Task: estimate the r2SCAN result for ErZnGa (No. 186).
Answer: Er 5d PDOS per atom integrated over occupied states 2.4, barycentre of the filled part of the Er 5d band referenced to the Fermi energy -2.49 eV, Zn 3d PDOS per atom integrated over occupied states 9.9, barycentre of the filled part of the Zn 3d band referenced to the Fermi energy -7.54 eV, Ga 4s PDOS per atom integrated over occupied states 1.2 and barycentre of the filled part of the Ga 4s band referenced to the Fermi energy -6.75 eV

Task: estimate the r²SCAN+U result for BaFe$_{2}$Nb$_{4}$O$_{14}$ (No. 2).
Answer: Ba 5p PDOS per atom integrated over occupied states 5.9, centroid of the occupied Ba 5p PDOS (E$_{VBM}$ = 0) -10.78 eV, Fe 3d PDOS per atom integrated over occupied states 5.6, centroid of the occupied Fe 3d PDOS (E$_{VBM}$ = 0) -5.48 eV, Nb 4d PDOS per atom integrated over occupied states 2.6 and centroid of the occupied Nb 4d PDOS (E$_{VBM}$ = 0) -3.28 eV